beta-tin(II) sulfide (space group Cmcm) by r²SCAN+rVV10 → Sn–S nearest-neighbor distance 2.57 Å
thulium iron antimonide (Tm6FeSb2) (space group P-62m), (11-20)-oriented surface, terminated by 2 Tm over FeSb2 by r²SCAN+rVV10 → E_vac − EF 3.22 eV